Computed values

According to PBE+U, YCoFeO<sub>4</sub> (P-1) has a lattice constant a of 3.510 Å, a lattice parameter b of 6.062 Å and a c of 8.654 Å. According to rev-vdW-DF2, MoSeTe (P-6m2) has a lattice constant a of 3.416 Å, a c of 13.54 Å, a density of 7.346 g/cc and an average nearest-neighbour interatomic distance of 2.638 Å. According to PBE, BiTe (R-3m) (-0.5% biaxial strain in the (0001) plane) has a lattice constant a of 4.814 Å, a c of 10.07 Å, a density of 8.300 g/cc, an average nearest-neighbour interatomic distance of 3.246 Å, a shortest Bi–neighbor distance in the first coordination shell of 3.246 Å and a maximum distance from Bi to its first-shell neighbors of 3.246 Å. As measured, unstrained BiTe (tsumoite, P-3m1) has a density of 8.23 g/cm³ (calculated from X-ray cell). At the PBE level, WTi2VSi4 (Pmm2) (-1.5% biaxial strain in the (001) plane) shows a lattice constant a of 3.077 Å, a lattice parameter b of 7.771 Å, a c of 4.788 Å, a density of 6.423 g/cc, an average nearest-neighbour interatomic distance of 2.548 Å and a shortest Si–neighbor distance in the first coordination shell of 2.506 Å.